Calculations on BeSeO in P213 with HSE yield a theoretical bandgap of 2.71 eV.
Calculations on a neutral Ir monovacancy in Ni₅Ir₄ in No. 139 (27-atom host supercell, Ni-rich regime) with GGA-PBEsol yield an E_form of 2.21 eV.